formula; case; method; remark; binding energy (positive if bound) relative to 2 separate atoms of interstitial H 4.2 Å into the amorphous HfO2 (Fermi level at the VBM of Si) [eV]
O vacancy with added 2 H near the interface of La-doped HfO2/SiO2 on Si(001); 0.2 Å on the HfO2 side of interface 2, the first interface of SiO2 with HfO2; r²SCAN; "one site in one model; includes a wider rearrangement of the stack; a lower structure may be missing; the passivant doesn't stay bonded at the defect; its depth differs with its charge; not checked against measurements"; -0.23